DFT results

We ran HSE06 on the (001) face of chalcopyrite ZnSiP₂ (terminated by half a layer of P, with ZnSi beneath, from the bulk band edges) and found that its ionization energy is 6.19 eV.
When the (001) surface of C12H10N2O4SZn (C2/c) (ending in O over O and ZnS, from the bulk band edges) is calculated with HSE06, the ionization energy is 7.95 eV.
When the (101) face of Li₄NpO₅ (I4/m) (Li-terminated, with O beneath, from the bulk band edges) is calculated with r2SCAN, the ionization energy is 4.64 eV.
We ran HSE06 on the (001) face of Li₅TaO₅ (C2/m) (terminated by half a layer of Li, with Li and O beneath, from the bulk band edges) and found that its ionization energy is 5.21 eV.
We ran r2SCAN on the (11-1) face of ordered Mg₀.₇₅Zn₀.₂₅O (Cm) (MgZnO₂-terminated, with Mg₂O₂ beneath, from the bulk band edges) and found that its ionization energy is 6.16 eV.
When the (11-20) face of Cu2(dobdc) (C₈H₂Cu₂O₆) (Cu-terminated, with O beneath, from the bulk band edges) is calculated with r2SCAN+rVV10, the ionization energy is 5.75 eV.
We ran r2SCAN+rVV10 on the (101) face of Tm(NO₃)₃ (P2₁/c) (terminated by O (out of NO₃), with O (out of NO), half a layer of O, N (out of NO), TmO, NO₂ (out of NO₃) and NO₂ beneath, from the bulk band edges) (remark: 4f levels left out) and found that its ionization energy is 8.14 eV.
We ran HSE06 on the (001) face of Ba₂AlS₄ (P-1) (Ba-terminated, with S beneath, from the bulk band edges) and found that its ionization energy is 4.24 eV.
When the (0001) face of BaZn(CO₃)₂ (R-3) (terminated by half a layer of Zn, with CO₃ beneath, from the bulk band edges) is calculated with HSE06, the ionization energy is 7.62 eV.
We ran r2SCAN on the (10-12) surface of MoN2 (P63/mmc) (ending in MoN2 over MoN2, from the bulk band edges) and found that its ionization energy is 5.03 eV.
We ran HSE06 on the (11-2) face of ordered CaZr₀.₂₅Ti₀.₇₅SiO₅ (P-1) (terminated by 4 O, with 4 O and Ca₄ZrTi₃Si₄O₄ beneath, from the bulk band edges) and found that its ionization energy is 8.17 eV.
We ran r2SCAN on the (001) face of BaY₂PtO₅ (P4/mbm) (terminated by half a layer of O, with Y₂O beneath, from the bulk band edges) and found that its ionization energy is 5.84 eV.